Computed values

tetragonal ordered LaGa0.5Al0.5O3 (space group P4/mmm) / MACE-MPA-0 (machine-learned potential) / G_VRH: 108.5 GPa / E_Hill: 274.8 GPa / C11: 323.2 GPa / C12: 132.8 GPa / C13: 133.2 GPa / C33: 321.1 GPa
tetragonal ordered HgS0.2Te0.8 (space group I4/mmm), lattice fixed to that of Pb5STe4 / revTPSS / near-Fermi-level density of states (DOS, window half-width ≈ 0.2 eV): 0.688 states/eV per atom
tetragonal VNbC2 (space group P4/mmm) / MACE-MPA-0 (machine-learned potential) / bulk elastic modulus: 306 GPa
AlMoCo4 (space group F-43m) / PET-OMat-S (machine-learned potential) (remark: without LO-TO splitting) / ω_max(Γ): 414 cm-1
rhombohedral Cu3TeS3Cl (space group R3m), +1% (11-20) biaxial strain, out-of-plane dimension fixed / HSEsol / calculated E_gap: 1.59 eV
orthorhombic OsMnSr4O8 (space group Cmmm) / PBE+U / magnetic moment per atom: 0.07 μB per atom
monoclinic MoZrTi2C4 (space group C2/m), (001)-plane biaxial strain: +1.5% / r2SCAN meta-GGA / V/N: 11.1 Å³/atom
orthorhombic Cu2PtCo (space group Cmmm) / DFT (PBE) / crystal density: 12.24 g/cm³ / mean NN distance: 2.590 Å / length of lattice vector a: 5.181 Å / unit cell dimension b: 7.438 Å / c: 2.683 Å / Pt-site bond length averaged over the 12 nearest neighbours: 2.634 Å
V3Mn3Sn2 (space group Amm2), +1.6% biaxial strain in the (001) plane / r2SCAN meta-GGA (remark: doubtful) / magnetic moment per atom: 0.56 μB per atom
monoclinic Cr2Ti3N5 (space group C2/m), (010)-plane biaxial strain: -0.8% / DFT (PBEsol) / length of lattice vector a: 9.166 Å / unit cell dimension b: 4.183 Å / c: 6.481 Å / crystal density: 5.967 g/cm³ / mean NN distance: 2.033 Å / smallest first-neighbour distance of titanium: 2.029 Å
rhombohedral Cd3Mg2LiO8 (space group R3m) / DFT (PBEsol) / V/N: 12.4 Å³/atom
Au2ZnSiS4 (space group I-42m), at 6 GPa / DFT (PBEsol) / calculated direct gap Eg,dir: 0.515 eV